DFT results

At the PBEsol level, interstitial-type F defect in an electrode/dielectric/electrode stack of Ru(0001) and amorphous Al₂O₃ (in the electrode, 3.5 Å from interface 2, 10.5×10¹³ cm⁻²) (remark: one site in one model) shows a Bader charge of the F atom of -0.67 e.

At the r²SCAN+rVV10 level, the F interstitial in stibnite S₃Sb₂ [Pnma] (remark: the guest may have taken a host atom's site) shows a fluorine Bader net charge at a total defect charge of +5 of -0.76 e and a fluorine Bader net charge at a total defect charge of +3 of -0.78 e.